We ran r2SCAN meta-GGA on the (010) surface of LaCoC (P21/c) (9.4 Å film) and found that its E_vac − E_F is 2.5 eV.
When WNiSi(001) surface (Pnma) (10.4 Å film) is calculated with r2SCAN meta-GGA, the surface energy σ is 2.8 J m⁻².